Calculated properties

V12Sn3Bi [Pmmm], 119Sn Mössbauer spectrum by r2SCAN => average isomer shift relative to CaSnO3 or SnO2 1.42 mm/s
Na2SnO3 [C2/c], 119Sn Mössbauer spectrum by r2SCAN => average isomer shift relative to CaSnO3 or SnO2 0.26 mm/s
Sn4InMg [P2_1/c], 119Sn Mössbauer spectrum by r2SCAN => average isomer shift relative to CaSnO3 or SnO2 2.74 mm/s
Sn4Zn2Sr3 [C2/m], 119Sn Mössbauer spectrum by r2SCAN => average isomer shift relative to CaSnO3 or SnO2 1.87 mm/s
Sn4ZnAu3Sr2 [P-4m2], 119Sn Mössbauer spectrum by r2SCAN => average isomer shift relative to CaSnO3 or SnO2 2.01 mm/s
Sn3Pd4MgLa2 [P-4m2], 119Sn Mössbauer spectrum by r2SCAN => average isomer shift relative to CaSnO3 or SnO2 1.68 mm/s
Ca2Rh2Sn3 [C2/m], 119Sn Mössbauer spectrum by r2SCAN => average isomer shift relative to CaSnO3 or SnO2 1.82 mm/s
Sn5RhSr [P4/mmm], 119Sn Mössbauer spectrum by r2SCAN => average isomer shift relative to CaSnO3 or SnO2 2.38 mm/s
AuSn3As [C2/m], 119Sn Mössbauer spectrum by r2SCAN+rVV10 => average isomer shift relative to CaSnO3 or SnO2 2.36 mm/s
Sn5Ca4Ge2 [P2/m], 119Sn Mössbauer spectrum by r2SCAN => average isomer shift relative to CaSnO3 or SnO2 2.29 mm/s
Sn4IrRh3 [Pm], 119Sn Mössbauer spectrum by r2SCAN => average isomer shift relative to CaSnO3 or SnO2 1.71 mm/s
La2Pd4AgSn3 [P-4m2], 119Sn Mössbauer spectrum by r2SCAN => average isomer shift relative to CaSnO3 or SnO2 1.73 mm/s